DFT results

## RbKSnCl₆ in #82
GGA-PBEsol results
elastic stiffness coefficient c33: 16.36 GPa
elastic stiffness coefficient c44: 3.93 GPa
isotropic Poisson ratio (VRH): 0.331
v_L (polycrystal): 2.449 km s⁻¹
S-wave velocity of the polycrystalline material: 1.231 km s⁻¹
Debye temperature Θ_D from the average sound velocity: 134.9 K

## ZrS₂ (zirconium disulfide) in #166
rev-vdW-DF2 results
elastic stiffness coefficient c33: 37.39 GPa
elastic stiffness coefficient c44: 5.37 GPa
isotropic Poisson ratio (VRH): 0.266

## AgScS2 in P3m1
B3LYP results
elastic stiffness coefficient c33: 112.0 GPa
elastic stiffness coefficient c44: 16.87 GPa
isotropic Poisson ratio (VRH): 0.326
v_L (polycrystal): 4.878 km s⁻¹
S-wave velocity of the polycrystalline material: 2.481 km s⁻¹
Debye temperature Θ_D from the average sound velocity: 295.4 K

## K2ZrCl4Br2 in I4/m
HSE06 results
elastic stiffness coefficient c33: 17.87 GPa
elastic stiffness coefficient c44: 5.49 GPa
isotropic Poisson ratio (VRH): 0.268
v_L (polycrystal): 2.304 km s⁻¹
S-wave velocity of the polycrystalline material: 1.298 km s⁻¹
Debye temperature Θ_D from the average sound velocity: 135.6 K

## Ag₂HfCl₆ in #148
LDA results
elastic stiffness coefficient c33: 50.45 GPa
elastic stiffness coefficient c44: 9.65 GPa
isotropic Poisson ratio (VRH): 0.359
v_L (polycrystal): 3.075 km s⁻¹
S-wave velocity of the polycrystalline material: 1.440 km s⁻¹
Debye temperature Θ_D from the average sound velocity: 172.4 K

## Pt₃Ni₃GeSi₅ in #99
GGA-PBEsol results
elastic stiffness coefficient c33: 383.2 GPa
elastic stiffness coefficient c44: 85.43 GPa
isotropic Poisson ratio (VRH): 0.346

## Ta7Ru in I4/mmm
GGA-PBEsol results
elastic stiffness coefficient c33: 329.4 GPa
elastic stiffness coefficient c44: 74.17 GPa
isotropic Poisson ratio (VRH): 0.346
v_L (polycrystal): 4.423 km s⁻¹
S-wave velocity of the polycrystalline material: 2.148 km s⁻¹
Debye temperature Θ_D from the average sound velocity: 279.5 K

## Sr₂PtNi₃ in #166
GGA-PBEsol results
elastic stiffness coefficient c33: 168.4 GPa
elastic stiffness coefficient c44: 41.84 GPa
isotropic Poisson ratio (VRH): 0.319
v_L (polycrystal): 4.190 km s⁻¹
S-wave velocity of the polycrystalline material: 2.161 km s⁻¹
Debye temperature Θ_D from the average sound velocity: 280.4 K

## TiNb₂WC₄ in #160
r²SCAN results
elastic stiffness coefficient c33: 560.0 GPa
elastic stiffness coefficient c44: 232.9 GPa
isotropic Poisson ratio (VRH): 0.224
v_L (polycrystal): 8.167 km s⁻¹
S-wave velocity of the polycrystalline material: 4.874 km s⁻¹
Debye temperature Θ_D from the average sound velocity: 728.0 K

## TiNbSi2As2 in P4mm
GGA-PBEsol results
elastic stiffness coefficient c33: 311.6 GPa
elastic stiffness coefficient c44: 102.2 GPa
isotropic Poisson ratio (VRH): 0.205
v_L (polycrystal): 6.988 km s⁻¹
S-wave velocity of the polycrystalline material: 4.258 km s⁻¹
Debye temperature Θ_D from the average sound velocity: 560.7 K

## TiWS₂Se₂ in #164, on the lattice of NbWS2Se2
r2SCAN+D3(BJ) results
elastic stiffness coefficient c33: 50.50 GPa
elastic stiffness coefficient c44: 10.48 GPa
isotropic Poisson ratio (VRH): 0.253

## Ta5W4Al in P4/mmm
GGA-PBEsol results
elastic stiffness coefficient c33: 368.7 GPa
elastic stiffness coefficient c44: 82.54 GPa
isotropic Poisson ratio (VRH): 0.333
v_L (polycrystal): 4.616 km s⁻¹
S-wave velocity of the polycrystalline material: 2.310 km s⁻¹
Debye temperature Θ_D from the average sound velocity: 303.0 K

## KZnP in #187, on the lattice of RbZnP
r²SCAN results
elastic stiffness coefficient c33: 44.45 GPa
elastic stiffness coefficient c44: 9.98 GPa
isotropic Poisson ratio (VRH): 0.210
v_L (polycrystal): 4.633 km s⁻¹
S-wave velocity of the polycrystalline material: 2.807 km s⁻¹
Debye temperature Θ_D from the average sound velocity: 311.3 K

## W2SSe3 in P3m1
rev-vdW-DF2 results
elastic stiffness coefficient c33: 50.62 GPa
elastic stiffness coefficient c44: 17.59 GPa
isotropic Poisson ratio (VRH): 0.201

## MgPd₅Ag₂ in #139
HSE06 results
elastic stiffness coefficient c33: 169.4 GPa
elastic stiffness coefficient c44: 66.34 GPa
isotropic Poisson ratio (VRH): 0.341
v_L (polycrystal): 4.330 km s⁻¹
S-wave velocity of the polycrystalline material: 2.129 km s⁻¹
Debye temperature Θ_D from the average sound velocity: 284.0 K

## Ti2Co3Zn in R-3m
GGA-PBEsol results
elastic stiffness coefficient c33: 335.6 GPa
elastic stiffness coefficient c44: 76.53 GPa
isotropic Poisson ratio (VRH): 0.301
v_L (polycrystal): 6.501 km s⁻¹
S-wave velocity of the polycrystalline material: 3.467 km s⁻¹
Debye temperature Θ_D from the average sound velocity: 499.6 K